compound & space group & theory & remark & energy of formation from the elements within the RPA [eV/atom] \\
\hline
cubic CaIn3 & #221 & the RPA on formation and cohesion (on r2SCAN's orbitals) & from fcc In & -0.307 \\
chalcopyrite BeSiAs2 & #122 & the RPA on formation and cohesion (on r2SCAN's orbitals) & from grey As & -0.32 \\